Calculated properties

Task: estimate the PET-OMat-S+D3(BJ) (machine-learned potential) result for SnZnSe2 (R3m).
Answer: lowest optical phonon at the zone centre (negative if imaginary) 37.21 cm⁻¹

Task: estimate the SevenNet-0 (machine-learned potential) result for tetragonal Pt<sub>2</sub>CuAl<sub>6</sub> (I4/mmm).
Answer: lowest optical phonon at the zone centre (negative if imaginary) 62.86 cm⁻¹

Q: What does PBEsol give for tetragonal ScTaO<sub>4</sub> (I-4m2)?
A: The lowest optical phonon at the zone centre (negative if imaginary) is 108.9 cm⁻¹, the mean electronic relative permittivity is 4.803, the long-wavelength refractive index (mean over directions) is 2.192 and the birefringence (extraordinary less ordinary index) is -0.086.

Q: What does PET-OMAD-S+D3(BJ) (machine-learned potential) give for MgZnBr4 (C2/m)?
A: The lowest optical phonon at the zone centre (negative if imaginary) is 67.36 cm⁻¹.

Q: What does MACE-MPA-0 (machine-learned potential) give for Ni₂AuAlSb₂ (R3m, no. 160)?
A: The lowest optical phonon at the zone centre (negative if imaginary) is 58.15 cm⁻¹.

Task: estimate the PBEsol result for rhombohedral In<sub>2</sub>GaAl<sub>2</sub>As<sub>5</sub> (R3m).
Answer: lowest optical phonon at the zone centre (negative if imaginary) 33.39 cm⁻¹

Q: What does PET-OMAD-S+D3(BJ) (machine-learned potential) give for HfSn2S5Se (Cm)?
A: The lowest optical phonon at the zone centre (negative if imaginary) is 39.95 cm⁻¹.

Task: estimate the SevenNet-l3i5 (machine-learned potential) result for Sr2ScVO6 (I4/m).
Answer: lowest optical phonon at the zone centre (negative if imaginary) -35.27 cm⁻¹

Task: estimate the SevenNet-l3i5+D3(BJ) (machine-learned potential) result for monoclinic ordered Sb<sub>2</sub>Se<sub>1.5</sub>Te<sub>1.5</sub> (C2/m).
Answer: lowest optical phonon at the zone centre (negative if imaginary) 42.19 cm⁻¹

Task: estimate the PET-OMat-S (machine-learned potential) result for orthorhombic VNbO<sub>4</sub> (Imm2).
Answer: lowest optical phonon at the zone centre (negative if imaginary) 91.37 cm⁻¹

Q: What does PET-MAD-S 1.6 (machine-learned potential) give for Zn5SeTe4 (R3m)?
A: The lowest optical phonon at the zone centre (negative if imaginary) is 31.90 cm⁻¹.

Task: estimate the LDA result for monoclinic TiSnSe<sub>4</sub> (P2/m).
Answer: lowest optical phonon at the zone centre (negative if imaginary) 53.26 cm⁻¹

Q: What does PET-OMat-S (machine-learned potential) give for monoclinic BiSbSeTe<sub>2</sub> (Cm)?
A: The lowest optical phonon at the zone centre (negative if imaginary) is 31.38 cm⁻¹.

Task: estimate the PBEsol result for tetragonal PtBi<sub>2</sub> (I4/mmm).
Answer: lowest optical phonon at the zone centre (negative if imaginary) 35.01 cm⁻¹

Q: What does MACE-MPA-0 (machine-learned potential) give for tetragonal TiWCr<sub>2</sub>C<sub>2</sub> (P4mm)?
A: The lowest optical phonon at the zone centre (negative if imaginary) is 122.3 cm⁻¹.

Task: estimate the PET-OMat-S (machine-learned potential) result for trigonal YSc<sub>2</sub>N<sub>3</sub> (P-3m1).
Answer: lowest optical phonon at the zone centre (negative if imaginary) 144.0 cm⁻¹